Computed values

dissociation of adsorbed SiHC(CH3)(NCH3)2 into adsorbed SiC(CH3)(NCH3)2 and H on Ni(111)
functional: r2SCAN+rVV10//rev-vdW-DF2
remark: the same calculation in rev-vdW-DF2 missed its lab check; the saddle is mainly another motion than the bond's breaking; further bonds break past the saddle; the top lies below the separated reactants or products
forward activation barrier from the adsorbed reactant: 0.07 eV

dissociation of adsorbed CH3CH2I into adsorbed CH3CHI and H on F-precovered Ru(0001) (11.8 F atoms per nm²), slab cell with a surface area of 1.02 nm²
functional: r2SCAN+rVV10//rev-vdW-DF2
remark: the same calculation in rev-vdW-DF2 missed its lab check on clean surfaces' barriers; the barrier may be far too high, as the path may not begin at the reactant's lowest pose
forward activation barrier from the adsorbed reactant: 1.62 eV
activation energy of the reverse reaction from the separately adsorbed products: 0.14 eV
transition-state energy referenced to the vapor-phase reactant: 0.19 eV

HCHO* → CH2* + O* on Rh(111) precovered with 9.9 CO/nm², slab cell with a surface area of 1.01 nm²
functional: RPBE//rev-vdW-DF2
remark: the reactant is unbound in this method, so this means little
forward activation barrier from the adsorbed reactant: 1.78 eV

the reaction N2H4* → NH2NH* + H* on Mo(110) precovered with 1.1 C6H6 per nm², 1.75 nm² cell
functional: RPBE//rev-vdW-DF2
forward activation barrier from the adsorbed reactant: 0.57 eV
activation energy of the reverse reaction from the separately adsorbed products: 1.84 eV

the reaction Al(N(CH3)2)3Br* → Al(N(CH3)2)2Br* + N(CH3)2* on Al-terminated D023-ZrAl3(110)
functional: rev-vdW-DF2
remark: this method missed its lab check
forward activation barrier from the adsorbed reactant: 0.33 eV

surface reaction CH2CH2C(O)CHCCCH_ads → CH2CH2CO_ads + CHCCCH_ads over Ir(100)
functional: optB88-vdW//rev-vdW-DF2
remark: the same calculation in rev-vdW-DF2 missed its lab check; close to its periodic image, so may depend on the cell's size; the barrier may be too low, as DFT didn't follow the whole path
forward activation barrier from the adsorbed reactant: 0.75 eV

H-loss step CH3N* → CH2N* + H* on the ScSi(010) slab (Sc/Si-terminated, bulk cell edges c < a < b)
functional: rev-vdW-DF2
remark: this method missed its lab check
forward activation barrier from the adsorbed reactant: 0.71 eV

the reaction Pt(CH3)2(CO)* → Pt(CH3)2* + CO* on Pt(111)
functional: optB88-vdW//rev-vdW-DF2
remark: the same calculation in rev-vdW-DF2 missed its lab check
forward activation barrier from the adsorbed reactant: 0.23 eV

elementary step SiH2I2* → SiH2I* + I* on the Si termination of tetragonal MoSi2(112) at 14.5 nm⁻² F precoverage, slab cell with a surface area of 1.24 nm²
functional: rev-vdW-DF2
remark: this method missed its lab check on clean surfaces' barriers; the surface itself rearranges; an adsorbed state may be short-lived; the layer has a lower arrangement that the search missed; the layer rearranges into a higher form than its reference, and a lower one may exist; may include a further rebuilding of the surface; only an estimate, as no saddle converged
forward activation barrier from the adsorbed reactant: 4.65 eV

the reaction Al(CH3)3Cl* → Al(CH3)3* + Cl* on W(110)
functional: RPBE//rev-vdW-DF2
remark: a bond is so stretched that an adsorbate may be little more than its pieces; only an estimate, as no saddle converged; further bonds break past the saddle
forward activation barrier from the adsorbed reactant: 0.24 eV

bond scission in CH3CHCHN(CH3)CH3* to give N(CH3)2* and CH3CHCH* on NiSi(010) with a mixed Ni–Si termination (axis convention b < a < c)
functional: rev-vdW-DF2
remark: this method missed its lab check
forward activation barrier from the adsorbed reactant: 0.76 eV
transition-state energy referenced to the vapor-phase reactant: -1.21 eV

the reaction AlH(CH3)Cl* → AlHCl* + CH3* on Al-terminated Ni2Al3(10-11)
functional: r2SCAN+rVV10//rev-vdW-DF2
remark: the same calculation in rev-vdW-DF2 missed its lab check
forward activation barrier from the adsorbed reactant: 0.89 eV
transition-state energy referenced to the vapor-phase reactant: -1.55 eV